DFT results

In2GaAsSb2 (I-4m2), (100) surface plane, film 11.0 angstroms in thickness; r2SCAN; surface energy γ: 0.5 J m-2
BaCuAs (P2_13), (001) surface plane, film 16.5 angstroms in thickness; PBEsol; surface energy γ: 0.7 J m-2
Lu2Cu2In (P4/mbm), (100) surface plane, film 7.2 angstroms in thickness; r2SCAN+D3(BJ)-ATM (remark: doubtful: it includes the strain energy of another functional's geometry); surface energy γ: 1.7 J m-2
Cd2ZnS2Te (Imm2), (100) surface plane, film 8.3 angstroms in thickness; r2SCAN+SOC (remark: doubtful: it includes the strain energy of another functional's geometry); surface energy γ: 0.3 J m-2
FeCo2 (C2/m), (001) surface plane, film 4.0 angstroms in thickness; r2SCAN (remark: doubtful: it includes the strain energy of another functional's geometry); surface energy γ: 2.5 J m-2
Ti2Ta2Zn (Fmmm), (010) surface plane, film 8.7 angstroms in thickness; r2SCAN+SOC; surface energy γ: 2.0 J m-2
Al2NP (Cm), (010) surface, 5.2 Å film; MACE-MPA-0+D3(BJ) (machine-learned potential); surface energy γ: 1.5 J m-2
InGa4P4Sb (Imm2), (100) surface plane, film 6.0 angstroms in thickness; r2SCAN+SOC (remark: doubtful: it includes the strain energy of another functional's geometry); surface energy γ: 0.7 J m-2
Sc6RuGe2 (P-62m), (10-10) surface plane, film 12.5 angstroms in thickness; HSE06 (remark: doubtful: it includes the strain energy of another functional's geometry); surface energy γ: 1.3 J m-2
Cs2Tl3Cl5 (C2/m), (100) surface plane, film 6.7 angstroms in thickness; r2SCAN; surface energy γ: 0.2 J m-2
Au (Im-3m), (311) surface, 3.4 Å film; HISS (remark: doubtful: it includes the strain energy of another functional's geometry); surface energy γ: 1.1 J m-2; vs experimental value: Au (Fm-3m): mean surface energy = 1.4 J/m² (solid-vapor)
AuAg3In8 (Pm-3m), (111) surface plane, film 3.8 angstroms in thickness; PBEsol; surface energy γ: 0.6 J m-2